Simulation summary

According to DFT (r2SCAN), the (100) surface of ScCoBN in P4/nmm (9.9 Å film) has a surface energy per unit area of 2.6 J m⁻².
According to hybrid DFT (HSE06), the (110) face of VRu₂Zn in Fm3̄m, cubic (thickness t = 6.3 Å) (remark: doubtful: it includes the strain energy of another functional's geometry) has a surface energy per unit area of 2.5 J m⁻².
According to hybrid DFT (HSE06), the (110) surface of V4CrMn in P4/mmm (6.1 Å film) (remark: doubtful: it includes the strain energy of another functional's geometry) has a surface energy per unit area of 3.4 J m⁻².
At the SevenNet-l3i5+D3(BJ) (machine-learned potential) level, the (110) face of ZrGeO₄ in I4₁/amd, tetragonal (thickness t = 4.7 Å) shows a surface energy per unit area of 1.3 J m⁻².
At the PET-OMat-S (machine-learned potential) level, the (010) surface of AgBi2S3Cl in P21/m (6.0 Å film) shows a surface energy per unit area of 0.4 J m⁻².
At the hybrid DFT (HSE06) level, the (101) surface of Au2Sn in I4/mmm (13.6 Å film) (remark: doubtful: it includes the strain energy of another functional's geometry) shows a surface energy per unit area of 0.7 J m⁻².
At the DFT (r2SCAN) level, the (001) surface of SrYAgSe3 in P21/m (8.9 Å film) shows a surface energy per unit area of 0.4 J m⁻².
According to DFT (LDA), the (010) face of NbPtSi in Pnma, orthorhombic (thickness t = 7.6 Å) (remark: doubtful: it includes the strain energy of another functional's geometry) has a surface energy per unit area of 2.8 J m⁻².
At the SevenNet-l3i5 (machine-learned potential) level, the (100) face of PdCu₅ in Cmmm, orthorhombic (thickness t = 3.7 Å) shows a surface energy per unit area of 1.5 J m⁻².
According to optB88-vdW, the (100) face of Nb₃Si₂ in P4/mbm, tetragonal (thickness t = 13.4 Å) (remark: doubtful: it includes the strain energy of another functional's geometry) has a surface energy per unit area of 2.5 J m⁻².
According to EAM (force field), the (110) face of AgCu₂ in I4/mmm, tetragonal (thickness t = 7.7 Å) has a surface energy per unit area of 1.2 J m⁻².
According to DFT (r2SCAN), the (010) face of Ba₈ZnGa₂ in C2/m, monoclinic (thickness t = 8.6 Å) has a surface energy per unit area of 0.4 J m⁻².
At the WC level, the (001) face of K₃WS₄ in I4̄3m, cubic (thickness t = 11.4 Å) (remark: doubtful: it includes the strain energy of another functional's geometry) shows a surface energy per unit area of 0.2 J m⁻².
At the DFT (r2SCAN) level, the (101) face of Ti₅RhSb₂ in I4/mcm, tetragonal (thickness t = 4.6 Å) shows a surface energy per unit area of 1.5 J m⁻².
According to DFT (LDA), the (100) face of Rb₂SiH₅F in I4mm, tetragonal (thickness t = 11.4 Å) (remark: doubtful: it includes the strain energy of another functional's geometry) has a surface energy per unit area of 0.2 J m⁻².
At the N12 level, the (010) face of Ti₂W in P2₁/m, monoclinic (thickness t = 4.5 Å) (remark: doubtful: it includes the strain energy of another functional's geometry) shows a surface energy per unit area of 2.3 J m⁻².
According to hybrid DFT (HSE06), the (10-10) surface of Y3PtZn3Si2 in P-62m (11.7 Å film) (remark: doubtful: it includes the strain energy of another functional's geometry) has a surface energy per unit area of 1.5 J m⁻².
At the DFT (r2SCAN) level, the (10-11) surface of HfCo2P2 in P-3m1 (13.9 Å film) shows a surface energy per unit area of 1.6 J m⁻².
At the MS1 level, the (100) face of HfO₂ in Pmn2₁, orthorhombic (thickness t = 8.5 Å) (remark: doubtful: it includes the strain energy of another functional's geometry) shows a surface energy per unit area of 1.8 J m⁻².
At the DFT (r2SCAN) level, the (110) face of CdSiP₂ chalcopyrite (thickness t = 18.0 Å) shows a surface energy per unit area of 0.8 J m⁻².
At the DFT (r2SCAN) level, the (010) face of FeAl in Imma, orthorhombic (thickness t = 8.0 Å) shows a surface energy per unit area of 2.0 J m⁻².
At the DFT (LDA) level, the (010) face of NiTi in Pnma, orthorhombic (thickness t = 8.1 Å) (remark: doubtful: it includes the strain energy of another functional's geometry) shows a surface energy per unit area of 2.5 J m⁻².
At the r²SCAN+SOC level, the (11-20) surface of beta-Nb2C in P-31m (8.1 Å film) (remark: doubtful: it includes the strain energy of another functional's geometry) shows a surface energy per unit area of 3.4 J m⁻².
According to DFT (r2SCAN), the (101̄0) face of HfZr₂C₃ in P3̄m1, trigonal (thickness t = 11.4 Å) has a surface energy per unit area of 3.9 J m⁻².
According to DFT (PBEsol), the (010) face of ordered Si₀.₅Ge₀.₅O₂ in Cmmm, orthorhombic (thickness t = 6.1 Å) has a surface energy per unit area of 0.9 J m⁻².
According to PET-OMat-S+D3(BJ) (machine-learned potential), the (010) surface of CdHg4STe4 in Imm2 (11.3 Å film) has a surface energy per unit area of 0.3 J m⁻².
According to DFT (r2SCAN), the (112̄0) face of Sn₂AsTe in R3̄m, rhombohedral (thickness t = 8.4 Å) has a surface energy per unit area of 0.3 J m⁻².
According to DFT (r2SCAN), the (110) face of GaSn₂Bi in I4̄2d, tetragonal (thickness t = 6.8 Å) (remark: doubtful: it includes the strain energy of another functional's geometry) has a surface energy per unit area of 0.5 J m⁻².
At the DFT (r2SCAN) level, the (110) face of NiAu₃ in P4/mmm, tetragonal (thickness t = 6.1 Å) shows a surface energy per unit area of 1.3 J m⁻².
According to r²SCAN+rVV10, the (110) face of Sc₄ZrNi₅ in P4/mmm, tetragonal (thickness t = 6.6 Å) has a surface energy per unit area of 1.7 J m⁻².
At the PET-OMat-S (machine-learned potential) level, the (100) surface of Fe2Pd6Cu in Fmmm (3.9 Å film) shows a surface energy per unit area of 1.6 J m⁻².
At the SevenNet-l3i5 (machine-learned potential) level, the (110) surface of Zn2OSe in I-42d (7.2 Å film) shows a surface energy per unit area of 0.4 J m⁻².